Computed values

Calculations on a trigonal Sm2O2S (0001)/hexagonal WSe2 (0001) stack, coincidence cell 2 with r2SCAN+rVV10 yield a work of separation of 0.354 J/m², a shortest distance across of 3.15 Å and an interface dipole of -0.0189 eV.
With r2SCAN+rVV10, we obtain for a cubic Pd13Te3 (100)/fcc Au (100) stack, coincidence cell 3 a work of separation of 2.54 J/m², a shortest distance across of 2.66 Å and a contact potential of -0.387 eV.
Calculations on P-3m1 ZrTe2(0001) on Fm-3m CaF2(111), fit 2 with r2SCAN+rVV10 (remark: this method failed a lab check: work of separation) yield a work of separation of 0.231 J/m².
Calculations on P61 In2Se3(10-10) on Pnma Sr3SiO(100) with r2SCAN+rVV10 yield a work of separation of 1.67 J/m², a shortest distance across of 2.45 Å and an interface dipole of 2.45 eV.
With r2SCAN+rVV10, we obtain for a tetragonal MgSiAs2 (001)/monoclinic Ga2O3 (100) stack a work of separation of 0.753 J/m², a shortest distance across of 2.03 Å and an interface dipole of 0.460 eV.
With r2SCAN+rVV10, we obtain for a cubic SiC2N4 (110)/orthorhombic Sb2S3 (100) stack a work of separation of 0.354 J/m², a shortest distance across of 2.10 Å and an interface dipole of 0.0229 eV.
With r2SCAN+rVV10, we obtain for a fergusonite NdNbO4 (22-1)/cubic Ge (111) stack a work of separation of 1.18 J/m², a shortest distance across of 1.83 Å and an interface dipole of -0.558 eV.
Calculations on P63/mmc Hf(10-10) on Fm-3m GdSb(100) with r2SCAN+rVV10 yield a work of separation of 2.19 J/m², a shortest distance across of 2.83 Å and a contact potential of -0.102 eV.
Calculations on an orthorhombic Cu3Sn (100)/tetragonal TaO2 (100) stack with r2SCAN+rVV10 yield a work of separation of 0.964 J/m², a shortest distance across of 2.04 Å and a contact potential of -0.0384 eV.
Calculations on a rock-salt NdTe (100)/fcc Cu (111) stack, coincidence cell 4 with r2SCAN+rVV10 yield a work of separation of 1.64 J/m², a shortest distance across of 2.68 Å and a contact potential of -1.61 eV.
Calculations on a cubic Pd3Sn (110)/Heusler Co2FeGa (110) stack with r2SCAN+rVV10 yield a work of separation of 3.50 J/m², a shortest distance across of 2.50 Å and a contact potential of -0.407 eV.
With r2SCAN+rVV10, we obtain for an orthorhombic SrV2O6 (001)/tetragonal ZrO2 (101) stack, coincidence cell 2 a work of separation of 1.12 J/m², a shortest distance across of 2.05 Å and an interface dipole of -0.114 eV.